First-principles data

Mg2Zn2N2IBr [Pbca, orthorhombic] / HSE06 / calculated E_g^dir 3.50 eV
HgS2 [Pa-3, cubic] / HSE06 / calculated E_g^dir 0.78 eV